FeCo2B (Pnma) by r2SCAN meta-GGA → maximum atomic magnetic moment μ_max 2.79 μ_B, μ_0M_s 1.70 T, absolute spin polarisation at the Fermi level 55 %
Mn2NaTe3 (P-3m1) by r2SCAN meta-GGA → maximum atomic magnetic moment μ_max 4.33 μ_B, μ_0M_s 0.66 T, absolute spin polarisation at the Fermi level 100 %, lowest energy among non-FM spin configurations, referenced to FM 5 meV per magnetic atom
ZnCo2O4 (P4122) by r2SCAN meta-GGA → maximum atomic magnetic moment μ_max 2.67 μ_B, μ_0M_s 0.00 T, lowest energy among non-FM spin configurations, referenced to FM -30 meV per magnetic atom
GaNb2Ti (Ama2) by r2SCAN meta-GGA (remark: the magnetic order is undecided) → maximum atomic magnetic moment μ_max 0.26 μ_B, μ_0M_s 0.10 T, absolute spin polarisation at the Fermi level 0.00 %, lowest energy among non-FM spin configurations, referenced to FM 1.3 meV per magnetic atom
La2RuCN2 (Immm) by r2SCAN+rVV10 (remark: the magnetic order is undecided) → maximum atomic magnetic moment μ_max 0.48 μ_B, μ_0M_s 0.00 T, absolute spin polarisation at the Fermi level 0.00 %, lowest energy among non-FM spin configurations, referenced to FM -2 meV per magnetic atom
Al9Fe3Sr2 (Cmcm) by r2SCAN meta-GGA → maximum atomic magnetic moment μ_max 2.41 μ_B, μ_0M_s 0.00 T, absolute spin polarisation at the Fermi level 0.00 %, lowest energy among non-FM spin configurations, referenced to FM -27 meV per magnetic atom
FeTlS2 (C2/m) by r2SCAN meta-GGA → maximum atomic magnetic moment μ_max 3.18 μ_B, μ_0M_s 0.00 T; vs measured: ordered moment 1.85 μB (for Fe, moment perpendicular to chain)
SnGa3Mn11Ta (Pm-3m) by r2SCAN meta-GGA → maximum atomic magnetic moment μ_max 3.96 μ_B, μ_0M_s 0.77 T, absolute spin polarisation at the Fermi level 6 %, lowest energy among non-FM spin configurations, referenced to FM -211 meV per magnetic atom
FeMn4S5 (C2/m) by r2SCAN meta-GGA → maximum atomic magnetic moment μ_max 4.30 μ_B, μ_0M_s 0.00 T, absolute spin polarisation at the Fermi level 0.00 %, lowest energy among non-FM spin configurations, referenced to FM -191 meV per magnetic atom
NiMg15O16 (P4/mmm) by r2SCAN+U → maximum atomic magnetic moment μ_max 1.66 μ_B, lowest energy among non-FM spin configurations, referenced to FM -94 meV per magnetic atom
Y2Cu2O5 (Pmmn) by r2SCAN+U → maximum atomic magnetic moment μ_max 0.61 μ_B, μ_0M_s 0.00 T, lowest energy among non-FM spin configurations, referenced to FM -62 meV per magnetic atom
Ni2Bi4O9 (P2_1/c) by r2SCAN+U → maximum atomic magnetic moment μ_max 1.69 μ_B, μ_0M_s 0.00 T, lowest energy among non-FM spin configurations, referenced to FM -37 meV per magnetic atom
Ba4As3 (I-43d) by r2SCAN+rVV10 → maximum atomic magnetic moment μ_max 0.08 μ_B, μ_0M_s 0.02 T, absolute spin polarisation at the Fermi level 20 %
beta-pyrochlore W2CsO6 by r2SCAN meta-GGA → maximum atomic magnetic moment μ_max 0.23 μ_B, μ_0M_s 0.08 T, lowest energy among non-FM spin configurations, referenced to FM 11 meV per magnetic atom
SrLaZnTl (P4/nmm) by r2SCAN meta-GGA (remark: the magnetic order is undecided) → maximum atomic magnetic moment μ_max 0.10 μ_B, μ_0M_s 0.02 T, absolute spin polarisation at the Fermi level 4 %
murdochite-type MnMg6O8 by r2SCAN+U → maximum atomic magnetic moment μ_max 2.65 μ_B, μ_0M_s 0.00 T, lowest energy among non-FM spin configurations, referenced to FM -2 meV per magnetic atom